Computed values

BaO7Rh4S (Cm), middle dopant pair / PBE0 (remark: doubtful: it includes the strain energy of another functional's geometry) / interaction energy of the pair (negative for attraction): 0.273 eV
Mg5S9SbZn3 (P1), middle dopant pair / DFT-HSE06 (remark: doubtful: the cell, or its vacuum, may be too small for this result) / interaction energy of the pair (negative for attraction): -0.281 eV
Ba4NO5Sr2 (P1), middle dopant pair / PET-OMat-S (machine-learned potential) (remark: doubtful: the cell, or its vacuum, may be too small for this result) / interaction energy of the pair (negative for attraction): 0.018 eV
Pt9Ge5As (Pm), close pair / DFT-PBEsol (remark: doubtful) / interaction energy of the pair (negative for attraction): 0.054 eV
Al6Ga10PS2Se13 (P3m1), pair in the far arrangement / DFT (LDA) (remark: doubtful: it includes the strain energy of another functional's geometry) / interaction energy of the pair (negative for attraction): -0.363 eV
La3MnRu5Sb6 (P2), pair in the far arrangement / r2SCAN+rVV10 (remark: doubtful: it includes the strain energy of another functional's geometry) / interaction energy of the pair (negative for attraction): 0.073 eV
Al2In2N7OSc4 (R3m), pair in the far arrangement / DFT-r2SCAN (remark: doubtful: the cell, or its vacuum, may be too small for this result) / interaction energy of the pair (negative for attraction): 0.523 eV
Ge8Se7Sn (P1), closely spaced dopants / rVV10 / interaction energy of the pair (negative for attraction): -0.495 eV
GaIn6P6Sn (P1), closely spaced dopants / DFT-PBEsol / interaction energy of the pair (negative for attraction): -0.928 eV
C4Ga4Mo7Ta (C2/m), closely spaced dopants / PET-OMAD-S (machine-learned potential) / interaction energy of the pair (negative for attraction): 0.052 eV
Bi2Si3O8Br (P1), far pair / DFT-PBEsol (remark: doubtful: the cells may be in different spin or electronic states, so their differences needn't come from the stated change) / interaction energy of the pair (negative for attraction): -3.955 eV
CS7Zn8 (P3m1), middle dopant pair / CHGNet 0.3.0 (machine-learned potential) / interaction energy of the pair (negative for attraction): 0.176 eV